Crystal, Space group, Case, Method, Remark, Result
Ir1 Sn1 Tm1, P-62m, -, r2SCAN meta-GGA, -, temperature coefficient of resistivity at room temperature 0.34 % per K; volume resistivity at 77 K 9.8 μΩ-cm; 8 nm wire resistivity at room temperature along the best of three axes 34 μΩ-cm; 300 K current-weighted mean free path of conduction electrons 5.5 nm; τ_Drude (300 K) 7.9 fs; Wiedemann–Franz estimate of κe at room temperature 16 W/mK
Al2 Si2 Sr3, Immm, hole carriers, r2SCAN + spin-orbit coupling, "The undoped crystal's own electrons and holes change the coefficient by 10 μV/K or more up to 10²¹ per cm³ at 300 K, up to 10²¹ at 600 K and up to 10²¹ at 900 K, and the second set's often at heavier doping and lower temperature too. Those values, of which some even have their sign reversed, hang on the overlap, and on giving electrons and holes the same relaxation time. r2SCAN can close a real gap. HSE06 gives these bands no gap", Seebeck coefficient at room temperature and a carrier concentration of 1e+18 cm⁻³ -2 μV K⁻¹; Seebeck coefficient at room temperature and a carrier concentration of 1e+19 cm⁻³ -2 μV K⁻¹; Seebeck coefficient at room temperature and a carrier concentration of 1e+20 cm⁻³ -2 μV K⁻¹; Seebeck coefficient at room temperature and a carrier concentration of 1e+21 cm⁻³ -5 μV K⁻¹